Computed values

| Compound | Space group | Theory | Volume per atom [Å3/atom] |
|---|---|---|---|
| intermetallic YCuIn₃ | Fmm2, No. 42 | DFT-r2SCAN | 22.6 |